Simulation summary

Calculations on BaPdZn2Ge [Imm2, No. 44] (under 2 GPa pressure) with DFT-r2SCAN (remark: without LO-TO splitting) yield a highest zone-center phonon frequency of 208 cm-1. Calculations on Cs4CuAg3Po4 [I-42m, No. 121] with DFT-r2SCAN (remark: doubtful: the cell and its end members may not have kept one structure) yield an energy of mixing from CsAgPo and CsCuPo in the P4/nmm structure of 5.986 meV/atom.